Crystal, Space group, Case, Method, Calculated band-gap energy [eV], observed
β-brass (CuZn), Pm-3m, "(110) surface, 14.7 Å film", PBE, 0.00, "bulk CuZn (Pm-3m): band gap = 0 eV (metallic, no gap)"